First-principles data

formula, symmetry, case, method, result
ZnNi2Gd2, No. 127, (2 0 1) facet, r2SCAN, work function Φ 3.26 eV
W54F, No. 115, spin-restricted, r2SCAN, density ρ 18.98 g/cm³; cohesive energy 7.79 eV atom⁻¹; electronic DOS g(EF) 0.41 per eV per atom
TiGdNaO4, No. 57, -, r2SCAN+U, shear modulus of elasticity 53 GPa; Young's modulus E 138 GPa
AuBiO2, No. 11, -, r2SCAN, electronic part of the relative permittivity (εel) 6.70; wavenumber of the lowest optical phonon at the Γ point 57 cm-1; highest zone-centre phonon wavenumber with the longitudinal-optical (LO) correction 648 cm-1
W8Sn5O22, No. 176, -, r2SCAN, energy of the self-trapped electron level below the conduction band edge 0.55 eV; EST (electron) 0.21 eV
EuY, P-3m1, -, r2SCAN, volume per atom 36.9 Å³ per atom
Sr3SbBO3, No. 194, -, r2SCANh, computed band-gap energy 3.06 eV
Al2FeU, No. 63, -, r2SCAN, magnetic moment per atom 0.47 Bohr magnetons per atom
Cd2P2O7, No. 2, -, HSE06, computed band-gap energy 4.75 eV
Sc2TeS2, No. 71, -, HSE06, computed smallest valence-to-conduction band separation at the same k-point 2.07 eV
Y3SiS2, No. 71, (1 0 5) facet, r2SCAN+rVV10, specific surface energy 1.03 J m⁻²
Al2S3, No. 166, (0001) facet, r2SCAN+D4, specific surface energy 0.12 J m⁻²